Calculated properties

VRh₆Zn₅ in Cmmm, No. 65
functional: DFT (r2SCAN)
B0: 206 GPa

Ti3C2Bi in P63/mmc
functional: DFT (r2SCAN)
B0: 143 GPa